{"compound": "monoclinic GaAl₃PAs₃", "space_group": "Cm", "system": "-1% biaxial strain in the (010) plane", "method": "r2SCAN0", "computed band gap [eV]": 2.86}
{"compound": "monoclinic ordered Sc₀.₅In₀.₅N", "space_group": "C2/m", "method": "MACE-MPA-0 (machine-learned potential)", "min. optical phonon freq. at Γ (imag. as negative) [cm⁻¹]": 108.9}